We ran r2SCAN meta-GGA on MgCdHg2Te4 (Pm) and found that its hole mass (harmonic mean over directions) is 0.184 m_e.

We ran rVV10 on Cl1 F1 Gd1 I1 (R3m) (remark: doubtful) and found that its hole mass (harmonic mean over directions) is 0.674 m_e.

When Ca1 Si1 Sr1 (F-43m) is calculated with r2SCAN meta-GGA, the hole mass (harmonic mean over directions) is 0.640 m_e.

When La2 Na2 S1 Se3 (P3m1) is calculated with r2SCAN meta-GGA, the hole mass (harmonic mean over directions) is 0.846 m_e.